Simulation summary

1. grain-boundary diffusion of P in the fcc Ir Σ5 (001) twist boundary: r2SCAN (remark: this method missed its lab check) segregation energy from its most stable site in bulk Ir (negative if bound) -1.62 eV
2. H atom migration along the coincidence-matched Ir(111)/TiN(111) heterointerface with Ti-terminated TiN, near-coincidence 16:13 cell, rotated through 13.9°, TiN layer under 0.8% and 0.8% in-plane strain: RPBE (remark: the same calculation in r2SCAN missed its lab check; an idealized interface) segregation energy from its most stable site in bulk Ir (negative if bound) -0.72 eV